DFT results

* gas-phase dissociation ZnCl(acac)⁺ → Zn(acac)⁺ + Cl, acac: acetylacetonato: ωB97M-V//ωB97X-D3(BJ) (remark: not checked against measurements) E<sub>diss</sub> at 0 K 2.65 eV
* a-Si<sub>3</sub>N<sub>4</sub> with 4.3 NH<sub>2</sub> sites and 4.3 NH sites per nm² of surface, O atom (in a molecule with no bond to the surface; bonded to H and C; donating an H bond to N) of intact adsorbed HCOOH, adsorption density 0.86 nm⁻²: HSE06 ΔSCF on r2SCAN+rVV10 geometries (remark: not checked against measurements; one small patch, and a learned potential made the glass; the surface is metastable, as it has a lower form) O 1s binding energy shift relative to O bonded to H and C in gas-phase HCOOH -3.73 eV